First-principles data

81TiO₂·19Bi₂O₃ glass was studied in r²SCAN+rVV10 (remark: a learned potential made the glass), where its phonon heat capacity C_v(100 K) in the harmonic approximation equals 0.176 J/g·K, its phonon heat capacity C_v(150 K) in the harmonic approximation equals 0.263 J/g·K, its phonon heat capacity C_v(200 K) in the harmonic approximation equals 0.330 J/g·K, its phonon heat capacity C_v(250 K) in the harmonic approximation equals 0.380 J/g·K, its phonon heat capacity C_v(300 K) in the harmonic approximation equals 0.416 J/g·K and its phonon heat capacity C_v(400 K) in the harmonic approximation equals 0.462 J/g·K.
60ZrO₂·27SiO₂·13SrO glass was studied in r²SCAN+rVV10 (remark: a learned potential made the glass), where its phonon heat capacity C_v(500 K) in the harmonic approximation equals 0.600 J/g·K and its phonon heat capacity C_v(600 K) in the harmonic approximation equals 0.624 J/g·K.
71.8SiO₂·19.2Al₂O₃·9P₂O₅ glass was studied in r²SCAN+rVV10 (remark: a learned potential made the glass), where its phonon heat capacity C_v(500 K) in the harmonic approximation equals 0.975 J/g·K and its phonon heat capacity C_v(600 K) in the harmonic approximation equals 1.04 J/g·K.
non-crystalline Zr₆₂Ti₃₈ was studied in r2SCAN (remark: a learned potential made the glass; some cells are partly ordered), where its phonon heat capacity C_v(100 K) in the harmonic approximation equals 0.229 J/g·K, its phonon heat capacity C_v(150 K) in the harmonic approximation equals 0.278 J/g·K, its phonon heat capacity C_v(200 K) in the harmonic approximation equals 0.300 J/g·K, its phonon heat capacity C_v(250 K) in the harmonic approximation equals 0.311 J/g·K, its phonon heat capacity C_v(300 K) in the harmonic approximation equals 0.318 J/g·K and its phonon heat capacity C_v(400 K) in the harmonic approximation equals 0.325 J/g·K.
Within r²SCAN+rVV10, 88.3ZnO·11.7Ga₂O₃ glass (remark: a learned potential made the glass) is found to have a phonon heat capacity C_v(100 K) in the harmonic approximation of 0.237 J/g·K, a phonon heat capacity C_v(150 K) in the harmonic approximation of 0.332 J/g·K, a phonon heat capacity C_v(200 K) in the harmonic approximation of 0.404 J/g·K, a phonon heat capacity C_v(250 K) in the harmonic approximation of 0.457 J/g·K, a phonon heat capacity C_v(300 K) in the harmonic approximation of 0.495 J/g·K and a phonon heat capacity C_v(400 K) in the harmonic approximation of 0.542 J/g·K.
Within r²SCAN+rVV10, amorphous Hf70Sr30 oxide (remark: a learned potential made the glass) is found to have a phonon heat capacity C_v(500 K) in the harmonic approximation of 0.342 J/g·K and a phonon heat capacity C_v(600 K) in the harmonic approximation of 0.352 J/g·K.
Within r²SCAN+rVV10, amorphous Ge40Sb29Se31 (remark: a learned potential made the glass) is found to have a phonon heat capacity C_v(500 K) in the harmonic approximation of 0.276 J/g·K and a phonon heat capacity C_v(600 K) in the harmonic approximation of 0.278 J/g·K.
Ga₂₆Ge₁₂Te₆₂ glass was studied in r²SCAN+rVV10 (remark: a learned potential made the glass), where its phonon heat capacity C_v(100 K) in the harmonic approximation equals 0.181 J/g·K, its phonon heat capacity C_v(150 K) in the harmonic approximation equals 0.207 J/g·K, its phonon heat capacity C_v(200 K) in the harmonic approximation equals 0.218 J/g·K, its phonon heat capacity C_v(250 K) in the harmonic approximation equals 0.224 J/g·K, its phonon heat capacity C_v(300 K) in the harmonic approximation equals 0.227 J/g·K and its phonon heat capacity C_v(400 K) in the harmonic approximation equals 0.231 J/g·K.
Ge₃₃Te₄₅Se₂₂ glass was studied in r²SCAN+rVV10 (remark: a learned potential made the glass), where its phonon heat capacity C_v(500 K) in the harmonic approximation equals 0.249 J/g·K and its phonon heat capacity C_v(600 K) in the harmonic approximation equals 0.250 J/g·K.
Within r²SCAN+rVV10, As₃₄Se₃₂S₃₄ glass (remark: a learned potential made the glass) is found to have a phonon heat capacity C_v(500 K) in the harmonic approximation of 0.393 J/g·K and a phonon heat capacity C_v(600 K) in the harmonic approximation of 0.396 J/g·K.
Within r²SCAN+rVV10, 74.3TiO₂·13.8Nb₂O₅·6La₂O₃·6ZrO₂ glass (remark: a learned potential made the glass) is found to have a phonon heat capacity C_v(100 K) in the harmonic approximation of 0.211 J/g·K, a phonon heat capacity C_v(150 K) in the harmonic approximation of 0.331 J/g·K, a phonon heat capacity C_v(200 K) in the harmonic approximation of 0.425 J/g·K, a phonon heat capacity C_v(250 K) in the harmonic approximation of 0.496 J/g·K, a phonon heat capacity C_v(300 K) in the harmonic approximation of 0.549 J/g·K and a phonon heat capacity C_v(400 K) in the harmonic approximation of 0.617 J/g·K.
Within r²SCAN+rVV10, amorphous Si55B29H11C5 at 2.268 g/cm³ (remark: a learned potential made the glass) is found to have a phonon heat capacity C_v(500 K) in the harmonic approximation of 1.05 J/g·K and a phonon heat capacity C_v(600 K) in the harmonic approximation of 1.11 J/g·K.
Within r²SCAN+rVV10, 50ZnO·25HfO₂·25MgO glass (remark: a learned potential made the glass) is found to have a phonon heat capacity C_v(500 K) in the harmonic approximation of 0.492 J/g·K and a phonon heat capacity C_v(600 K) in the harmonic approximation of 0.506 J/g·K.
non-crystalline Cu₇₅Y₂₅ was studied in r2SCAN (remark: a learned potential made the glass), where its phonon heat capacity C_v(500 K) in the harmonic approximation equals 0.351 J/g·K and its phonon heat capacity C_v(600 K) in the harmonic approximation equals 0.353 J/g·K.
Within r²SCAN+rVV10, Si₆₄N₂₁O₇H₈ glass (ρ = 2.140 g/cm³) (remark: a learned potential made the glass) is found to have a phonon heat capacity C_v(500 K) in the harmonic approximation of 0.936 J/g·K and a phonon heat capacity C_v(600 K) in the harmonic approximation of 0.981 J/g·K.
Within r²SCAN+rVV10, Si₀.₇Mg₀.₃O₁.₀₁₆N₀.₄₅₆ glass (remark: a learned potential made the glass) is found to have a phonon heat capacity C_v(500 K) in the harmonic approximation of 0.997 J/g·K and a phonon heat capacity C_v(600 K) in the harmonic approximation of 1.06 J/g·K.